Ag2 Cl1 I1 [R-3m] | DFT (PBE) | a-axis length: 4.211 angstrom | unit cell dimension c: 20.00 angstrom | crystal density: 6.132 g/cm³ | average nearest-neighbor distance: 2.917 angstrom
Al1 As1 Ga1 Sb1 [P3m1], [1-100]–[0001] shear strain: +3.6% | optB88-vdW | energy relative to the unstrained structure: 2.824 meV atom⁻¹ | shear stress: 0.923 GPa
Ge1 O8 Si3 [Cmmm] | rev-vdW-DF2 | hole effective mass (harmonic mean over directions): 1.320 m_e
Mg1 O4 Zn3 [Amm2], under uniaxial strain of -1.6% in the [010] direction | rigid-ion Morse (force field) | atomic volume: 12 Å^3/atom
Cd1 S5 Zn4 [R3m] | BLYP | atomic volume: 23 Å^3/atom
Sr3TiMoO7 [I4mm], -0.8% uniaxial strain along [100] | PET-OMat-S (machine-learned potential) | energy relative to the unstrained structure: 0.455 meV atom⁻¹ | axial stress under uniaxial loading (tensile positive): -1.380 GPa
Hg1 S2 Zn1 [P-4m2], under uniaxial strain of +1.5% in the [100] direction | Stillinger-Weber (force field) | atomic volume: 22 Å^3/atom
Hf2Zr2C3N [R-3m], -0.5% biaxial strain in the (0001) plane | DFT (r2SCAN) | εzz (z normal to the (0001) plane): 0.252 %
Cd1 Hg1 S2 [P-4m2], +2% strain along the [110] axis, no transverse cell relaxation | MACE-MPA-0 (machine-learned potential) (remark: without LO-TO splitting) | highest optical phonon frequency at Γ: 247 cm^-1
Ba2ZrPbO6 [Fm-3m], -1.5% biaxial strain in the (111) plane | DFT (PBEsol) | computed smallest valence-to-conduction band gap at the same k-point: 2.557 eV
Al1 In1 O3 [R3m] | SevenNet-0+D3(BJ) (machine-learned potential) | lowest ω_opt(Γ) (< 0 if imaginary): 42.32 cm^-1
Hf2Ta2TiSe10 [P3m1] | RPBE | computed band gap: 0.0 eV
TaNbN2 [P-6], -1.6% biaxial strain in the (0001) plane | PET-OMat-S (machine-learned potential) | energy relative to the unstrained structure: 12.02 meV atom⁻¹ | direction-averaged in-plane stress σip (positive for tension): -10.47 GPa
Hf2 Nb1 O8 Ti1 [P-4m2] | DFT (PBE) | magnetic moment: 0.0 μB/atom
Au4 Cu3 Pd1 Sn4 [C2/m] | DFT (LDA) | DOS near EF (about ±0.4 eV): 0.314 states/eV per atom
MnP-type CrP | PW91 | DOS near EF (about ±0.2 eV): 0.813 states/eV per atom
Ge1 Si1 W1 [I4mm] | DFT (PBEsol) (remark: without LO-TO splitting) | highest optical phonon frequency at Γ: 369 cm^-1
As2 In4 P1 Sb1 [Amm2], under uniaxial strain of -0.8% in the [010] direction | DFT (r2SCAN) | atomic volume: 29 Å^3/atom
CaPtGa [Pnma], -1% uniaxial strain along [100] | DFT (r2SCAN) | distance from platinum to the furthest atom in its first coordination sphere: 2.628 angstrom | mean transverse normal strain: 0.316 %
NaPb [P4/mmm] | DFT (r2SCAN) | formation energy per atom: -0.2 eV atom⁻¹ [observed: NaPb (I41/acd): formation enthalpy -0.238 eV/atom (298 K)]
MoMnO4 [Cmmm] | SevenNet-0 (machine-learned potential) (remark: doubtful: it relaxed to a cell whose proportions differ from the given one's by over 8%) | Voigt–Reuss–Hill shear modulus: 43.53 GPa | Young's modulus E in the Hill approximation: 116.0 GPa
CdCl2-type NiCl2 | LDA (VWN) | magnetic moment: 0.7 μB/atom
Pb1 Se5 Sn4 [I4/mmm], under uniaxial strain of +1.2% in the [100] direction | DFT (PBE) | energy relative to the unstrained structure: 0.694 meV atom⁻¹ | axial stress under uniaxial loading (tensile positive): 0.650 GPa
O5 Sb1 Ta1 [I4mm], P = 5 GPa | DFT (PBE) | a-axis length: 5.297 angstrom | unit cell dimension c: 9.006 angstrom | crystal density: 5.030 g/cm³ | average nearest-neighbor distance: 1.885 angstrom | shortest Ta–neighbor distance in the first coordination shell: 1.841 angstrom | distance from tantalum to the furthest atom in its first coordination sphere: 1.920 angstrom